Computed values

ordered Ba0.5Ca0.5MgGa (space group P-3m1) / DFT-r2SCAN / plasma frequency 3.14 eV / √⟨v_F²⟩ 4.59 ×10⁵ m/s / ρλ 24.0 ×10⁻¹⁶ Ω m² / smallest intraband plasma frequency 2.81 eV / plasma frequency along the direction where it is highest 3.30 eV / electrical resistivity times electron mean free path (ρ·λ) for transport along the best axis 22.2 ×10⁻¹⁶ Ω m²